Simulation summary

HSE06 run on silicon-I, C(i)–Ge(Si) center, charge +1, spin 1/2, about Cs symmetry, nucleus: Si with 1 C at 1.77 Å and 2 Si at 2.29 Å, 1.77 Å from the atom with the most spin (remark: sensitive to the k-mesh; rough, as it's sensitive to the k-mesh; the isotropic part lacks core polarization) finished: isotropic ²⁹Si hyperfine coupling a = 40.1 MHz, axial ²⁹Si hyperfine coupling b (A∥ = a + 2b) = 0.23 MHz